Computed values

Formula, Space group, Theory, Mean intraband plasma frequency [eV]
HfNiAu, Pnma, "r2SCAN, from the Fermi surface", 3.58
La2Al3Sn, Pmm2, "r2SCAN, from the Fermi surface", 3.31